Simulation summary

Calculations on a neutral O-site vacancy (site 6 of 8) in Ag₂Te₃Mo₃O₁₆ (C2) (calculated in a cell of 24 atoms) with DD-r2SCANH yield a calculated electronic gap between occupied and empty levels of 2.775 eV, a total magnetic moment per cell of 2 μB and a largest atomic spin magnetic moment of 0.876 μB.